Simulation summary

With MACE-MPA-0 (machine-learned potential), we obtain for Pd2NiIr5Si8 (space group #8) a formation energy of -0.66 eV per atom.

Calculations on the H(i)^{0} defect in w-boron nitride (biaxial ε∥ = +2.4% on (0001), 48 atoms/cell) with DFT-PBE yield a largest shift of a host atom of 0.430 Å.

With MS2, we obtain for the Al(Si) defect (site 1 of 4) in Si4CGe3 (space group #160) (Al doping level: 6.25%) a density of states within about 0.4 eV of the Fermi level of 0.110 states/eV per atom.

With PBE0@PBE, we obtain for Cs4TeSe5 (space group #8) a calculated band gap of 2.15 eV.

With DFT-PBE, we obtain for a (001)-oriented film of nickel monosilicide (thickness: approx. 11 Å) a work function of 4.40 eV.

Calculations on a (11-20)-oriented surface of Zn4S3Se (space group #156) (3.8 Å thick film) with PBE+D3 yield an ionization energy of 6.18 eV.

With rVV10, we obtain for VMo3Te4S4 (space group #6) a formation energy of -0.53 eV per atom.

Calculations on NaSbN2 (space group #122) with DFT-PBEsol yield an electron effective mass of 0.23 electron masses.

Calculations on GaAl2P3 (space group P3m1) with DFT-PBEsol yield a formation energy of -0.52 eV per atom.

With DFT-r2SCAN, we obtain for the Pt(Au) defect in AuAg3 (space group #187) (Pt doping level: 25%) (remark: doubtful) a density of states within about 0.4 eV of the Fermi level of 0.285 states/eV per atom.

Calculations on a (100)-oriented surface of LaFe2AsN (space group #63) (5.8 Å thick film) with BLYP (remark: doubtful) yield a calculated band gap of 0.00 eV.

With PET-OMat-S (machine-learned potential), we obtain for scandium monogermanide (space group #63) a formation energy of -0.83 eV per atom.

Calculations on a (100)-oriented surface of hafnium oxide (space group #137) (5.3 Å thick film) with DFT-r2SCAN yield a surface energy of 2.01 J/m².

With rVV10, we obtain for a nanosheet of PdPtTe4O10 (space group #2) (1L) a cleavage energy of 0.86 J/m².

Calculations on a (11-20)-oriented surface of NbSiC2 (space group #160) (9.6 Å thick film) with AM05 (remark: doubtful: it includes the strain energy of another functional's geometry) yield a surface energy of 1.92 J/m².

Calculations on a (010)-oriented surface of HgPb2Sn (space group #8) (5.1 Å thick film) with DFT-PBE yield a work function of 4.03 eV.

Calculations on the Va(O)^{0} defect (site 4 of 5) in Sc2TiSiO7 (space group #8) (relative to the pure elements, supercell of 33 atoms) with DFT-PBEsol yield a formation energy of 6.14 eV.

Calculations on TiHf2NbO8 (space group #12) with DFT (LDA) yield a lattice constant a of 9.461 Å, a lattice constant b of 6.167 Å, a lattice constant c of 4.731 Å and a β of the conventional cell of 90.42 °.

Calculations on LiBiSe2 (space group #166) with LAK yield a calculated widest gap near the Fermi level of 1.683 eV and a calculated gap between filled and empty levels of 1.683 eV.

With DFT-PBEsol, we obtain for a neutral Hf vacancy in HfTa2NbC4 (space group C2/m) (32-atom cell) a density of states within about 0.4 eV of the Fermi level of 0.264 states/eV per atom.

With rev-vdW-DF2, we obtain for a nanosheet of tin telluride (space group #166) (1L) an ionization energy of 4.79 eV.

Calculations on the Va(N)^{0} defect (next to 2 Cr and 4 Ti) in TiCrN2 (space group #123) (relative to the pure elements, supercell of 32 atoms) with PET-OMat-S (machine-learned potential) yield a formation energy of 1.78 eV.

With SevenNet-0+D3(BJ) (machine-learned potential), we obtain for a nanosheet of MoSeTe (space group #160) (1L) a formation energy of -0.40 eV per atom.

Calculations on a (11-20)-oriented surface of AlGaP2 (space group #156) (7.8 Å thick film) with HSE06@PBE yield an ionization energy of 6.15 eV.

Calculations on the (010) surface of SrVN2 (space group P21/c) (11.0 Å film) with SevenNet-l3i5 (machine-learned potential) yield a surface energy of 0.90 J/m².

With DFT-PBEsol, we obtain for Al4PN3 (space group P-43m) a shear modulus (Hill average) of 82.90 GPa, a Young's modulus (Hill average) of 211.1 GPa, a highest zone-centre vibration of the computed cell of 565.6 cm⁻¹, an energy of mixing from AlN and AlP in the F-43m structure of 267.8 meV/atom, a Poisson's ratio (Hill average) of 0.273 and a Vickers hardness (empirical estimate) of 12.52 GPa.

With SCAN, we obtain for Al substituting for Cd in spinel CdCr2O4 (space group Fd-3m) (1 in 4) (remark: doubtful: it includes the strain energy of another functional's geometry) a substitution energy of -2.30 eV.

Calculations on a (110)-oriented surface of PbSn4Se5 (space group #139) (12.0 Å thick film) with r²SCAN+rVV10 (remark: doubtful: it includes the strain energy of another functional's geometry) yield a surface energy of 0.24 J/m².

With DFT-PBE, we obtain for a (100)-oriented surface of Ni3Fe (space group #139) (5.3 Å thick film) a work function of 4.68 eV.

Calculations on Si3Ge (space group #115) with WC (remark: doubtful: it includes the strain energy of another functional's geometry) yield an energy of mixing from Si and Ge in the Fd-3m structure of 10.02 meV/atom.

Calculations on the K(Ag) defect in silver tetrafluoroaurate (space group #69) (on 1 of 4 sublattice sites) with HSE06@PBE yield a calculated gap between filled and empty levels of 3.210 eV.

With DFT-PBEsol, we obtain for the Va(Si)^{0} defect in Ti3Co3GeSi2 (space group #157) (relative to the pure elements, supercell of 27 atoms) (remark: doubtful: it includes the strain energy of another functional's geometry) a formation energy of 3.85 eV.